Simulation summary

Formula & Space group & experiment & Functional & Remark & Heat of formation [eV/atom] \\
\hline
Pd$_8$Pt$_4$TiZr$_3$ & No. 139 & - & MS-B86bl & doubtful: it includes the strain energy of another functional's geometry & -0.92 \\
Co$_7$Cu$_4$Ru$_3$ & No. 156 & - & r²SCAN & - & 0.14 \\
Co$_6$Nb$_4$Ta$_3$ & No. 166 & - & PET-OMat-S (machine-learned potential) & - & -0.22 \\
NiSi$_2$Y$_2$ & No. 12 & - & OFR2 & doubtful: it includes the strain energy of another functional's geometry & -0.85 \\
Au$_3$In$_8$Pd$_2$ & No. 65 & - & r²SCAN & - & -0.33 \\
Nb$_2$S$_6$Se$_4$Sn$_3$ & No. 8 & - & MACE-MPA-0+D3(BJ) (machine-learned potential) & - & -0.64 \\
Co$_3$La$_2$Pt$_6$Rh & No. 12 & - & r²SCAN & not the ground state & -0.62 \\
D019 AlNi$_3$ & - & AlNi3 (L1_2, Pm-3m): formation enthalpy = -36.6 kcal/mol & MACE-MPA-0 (machine-learned potential) & - & -0.42 \\
AgAu$_3$ & No. 194 & - & MS0 & - & -0.04 \\
Co3Ag2Cu2 & I4mm & - & GGA-PBEsol & - & 0.24 \\
Zn2SnSiAs4 & I-42m & - & r²SCAN+D3(BJ) & - & -0.24 \\
MoS$_3$SeV & No. 6 & - & LDA & doubtful: it includes the strain energy of another functional's geometry & -0.97 \\
Hf$_4$MgN$_5$ & No. 87 & - & r²SCAN & - & -1.93 \\
CdSn$_5$Te$_6$ & No. 12 & - & r²SCAN & - & -0.28 \\
Na$_4$S$_2$Se$_6$SnTiZn$_2$ & No. 8 & - & MACE-MPA-0+D3(BJ) (machine-learned potential) & - & -0.90 \\
Au$_6$Ce$_2$Ge$_6$Sr & No. 69 & - & GGA-PBEsol & - & -0.53 \\
La$_4$PSb$_3$ & No. 65 & - & SevenNet-l3i5 (machine-learned potential) & - & -1.35 \\
Al$_2$Ga$_3$InN$_6$ & No. 5 & - & GGA-PBEsol & - & -0.75 \\
Fe$_2$MnNi & No. 156 & - & r²SCAN+rVV10 & - & 0.12 \\
As$_2$Cs$_4$Mg & No. 166 & - & GGA-PBEsol & - & -0.40 \\
CoFePt$_2$ & No. 8 & - & vdW-DF-cx & doubtful: it includes the strain energy of another functional's geometry & -0.11 \\
Hf$_5$Ru$_6$Ta & No. 71 & - & r²SCAN+SOC & doubtful: it includes the strain energy of another functional's geometry & -0.79 \\
Ti2Co3NiAl10 & Amm2 & - & GGA-PBEsol & - & -0.52 \\
BaCs$_2$F$_2$SrTe$_2$ & No. 99 & - & LDA & - & -2.35 \\